thermal ALD cycle Nb(CH$_3$)$_3$Cl$_2$ → purge → SiH$_3$N(CH$_3$)$_2$ → purge for NbSi$_2$ on the Si-terminated (10$\bar{1}$2) surface of NbSi$_2$, doses: 10 Pa for 2 s then 100 Pa for 10 s, with 5 s purges / a mean-field microkinetic model on RPBE//rev-vdW-DF2 (worse than guessing on published processes) (remark: this model missed its lab check; the model has no sink for the precursor's carbon, so any that stays limits growth; some by-products' volatility is assumed; saturation is unsure, as dense layers rebuild the surface; no growth of NbSi2, with solid Si3N4 favoured; that may be false, as this functional puts deposition too far uphill; not yet steady) / net GPC (Nb, 100 °C): 0.00 atoms/nm² / net GPC (Si, 100 °C): 0.0060 atoms/nm²